First-principles data

1. intermetallic Ag₂Au₃Al (Cmmm): DFT-r2SCAN imaginary part of the interband dielectric function at 0.5 eV 81, imaginary part of the interband dielectric function at 0.75 eV 51, imaginary part of the interband dielectric function at 1 eV 32, imaginary part of the interband dielectric function at 1.25 eV 18, imaginary part of the interband dielectric function at 1.5 eV 11, imaginary part of the interband dielectric function at 2 eV 7.8
2. HfZrZn2Ga2 (P-3m1): DFT-r2SCAN imaginary part of the interband dielectric function at 3 eV 15, imaginary part of the interband dielectric function at 5 eV 14